At the DFT (r2SCAN) level, the recoil ejection of H from the surface of H-terminated Ge(110) (one H per surface Ge atom) (momentum imparted along the outward normal to the topmost atom, H, held to the surface by 1 H-Ge bond, 1.36 nm² surface cell at 0 K) (remark: Bader's method divides the host's own bonds unreliably) shows an avg. Bader charge (bonded Ge neighbors, pre-kick) of 0.28 e.